[PET-MAD-S 1.6 (machine-learned potential)] Ti₃PtS₈ (space group R3̄m) (remark: without LO-TO splitting): highest zone-center phonon = 367 cm⁻¹
[EAM (force field)] AgCuAl₂ (space group P6̄m2), biaxial ε∥ = -1%, (0001) plane (remark: doubtful: it relaxed to a cell whose proportions differ from the given one's by over 8%): volume = 15.5 Å³ per atom
[DFT-r2SCAN] Na₃LiAl₄O₈ (space group C2): electron effective mass = 0.45 electron masses
[PBE+D3(BJ)] NaLiB2O4 (space group I-4), -3.6% uniaxial strain along [110]: electron effective mass = 0.65 electron masses
[SevenNet-0 (machine-learned potential)] L10 TiGa (space group P4/mmm) (remark: without LO-TO splitting): highest zone-center phonon = 205 cm⁻¹
[DFT-PBE] PtCoSi₄ (space group P4/mmm): volume = 14.5 Å³ per atom
[DFT-PBE] ordered Sc₀.₇₅Al₀.₂₅N (space group P4/mmm), +2.4% axial strain in the [110] direction (remark: without LO-TO splitting): highest zone-center phonon = 739 cm⁻¹
[DFT-PBE] Hf₂SnS₃Se₃, two-dimensional (2D) nanosheet: theoretical band gap = 0.46 eV
[MACE-MPA-0 (machine-learned potential)] PdNiGeSi (space group Pmn2₁), biaxial ε∥ = -1%, (001) plane: energy relative to the unstrained cell = 1.718 meV/atom, mean in-plane stress, positive in tension = -1.959 GPa
[DFT-PBE] ordered Hf₀.₂₅Zr₀.₇₅O₂ (space group Pmm2), biaxial ε∥ = +1%, (010) plane: lattice constant a = 3.653 Å, lattice constant b = 7.176 Å, lattice constant c = 5.331 Å, density = 6.893 g/cm³, mean distance to the nearest neighbour = 2.070 Å, shortest distance from O to its first shell of neighbours = 2.062 Å
[DFT-PBEsol] V₂GaO₄ (space group Fd3̄m): density of states within about 0.4 eV of the Fermi level = 0.652 states/eV per atom
[HSEsol] antiperovskite Ca₃NBi: theoretical smallest direct gap = 1.020 eV
[DFT-PBEsol] YSc₄In₂N₇ (space group Cm): hole mass (harmonic mean over directions) = 0.461 m_e
[DFT-PBE] WTi3Si4 (space group Pm), at 2.5 GPa: longest distance from Ti to its first shell of neighbours = 2.731 Å, change in volume = -1.455 %
[PET-OMat-S (machine-learned potential)] cubic tungsten trioxide, biaxial ε∥ = +1%, (001) plane: energy relative to the unstrained cell = 5.371 meV/atom, mean in-plane stress, positive in tension = 5.857 GPa
[DFT (LDA)] Ni₂AgSn (space group Fm3̄m): formation energy = -0.11 eV per atom